Simulation summary

compound & space group & system & theory & remark & isotropic hyperfine coupling constant of ¹⁷⁷Hf [MHz] & ¹⁷⁷Hf anisotropic hyperfine parameter b (A∥ = a + 2b) [MHz] \\
\hline
monoclinic HfO2 & P21/c & Sr on Hf's site next to Ta on Hf's site, charge 0, spin 1/2, about C1 symmetry, nucleus: Hf with 7 O at 2.02 to 2.46 Å, 2.03 Å from the atom with the most spin & PBEsol on HSE06 geometries & the isotropic part lacks core polarization & -16.4 & -0.68 \\